Within OFR2, In2CuAg2 (space group C2/m, no. 12) (+1.5% biaxial strain in the (010) plane) is found to have a N(E) within ~0.2 eV of EF of 0.304 states/eV per atom.

Nb5CN4 (space group R-3m, no. 166) (at 3 GPa) was studied in r²SCAN (remark: doubtful), where its N(E) within ~0.2 eV of EF equals 0.439 states/eV per atom.

Within optPBE-vdW, Al2Cu3RhTi2 (space group P3m1, no. 156) is found to have a N(E) within ~0.2 eV of EF of 0.633 states/eV per atom.

Within WC, SnSe (space group Pm-3m, no. 221) (on the lattice of SnTe) is found to have a N(E) within ~0.2 eV of EF of 0.536 states/eV per atom and an average electron speed at the Fermi level of 5.331 10⁵ m/s.

B2 FeCo (space group Pm-3m, no. 221) (+1.6% uniaxial strain along [001], other dimensions held) was studied in WC, where its N(E) within ~0.2 eV of EF equals 0.811 states/eV per atom, its average electron speed at the Fermi level equals 3.688 10⁵ m/s, its spin polarisation near the Fermi level equals -61.14 % and its largest local magnetic moment (spin contribution) equals 2.756 Bohr magnetons. Experiment gives unstrained FeCo (CuZn type, Pm-3m) an ordered moment of 3 μB (for Fe, ordered state).

InHf2P (space group P63/mmc, no. 194) was studied in SCAN+rVV10, where its N(E) within ~0.2 eV of EF equals 0.284 states/eV per atom.

Within SCAN, cubic Laves phase Co2Ti is found to have a N(E) within ~0.2 eV of EF of 1.334 states/eV per atom.

NbPt3 (space group Pm-3m) (-1.5% uniaxial strain along [001]) was studied in r2SCAN+SOC, where its N(E) within ~0.2 eV of EF equals 1.287 states/eV per atom, its average electron speed at the Fermi level equals 2.366 10⁵ m/s, its energy relative to the unstrained structure equals 2.022 meV per atom and its tension-positive uniaxial stress equals -2.775 GPa.

SnZr4C2Sb (space group P-6m2, no. 187) (at 6 GPa) was studied in MS-B86bl, where its N(E) within ~0.2 eV of EF equals 0.434 states/eV per atom.

Within rev-vdW-DF2, Nb2WS6 (space group P-6m2, no. 187) (at 1.5 GPa) is found to have a N(E) within ~0.2 eV of EF of 0.574 states/eV per atom.

Sr2MoO4 (space group I4/mmm) (on the lattice of Sr2VO4) was studied in r²SCAN, where its N(E) within ~0.2 eV of EF equals 0.280 states/eV per atom.

Within WC, Ag3Pd3Sn2 (space group R3m) is found to have a N(E) within ~0.2 eV of EF of 0.339 states/eV per atom.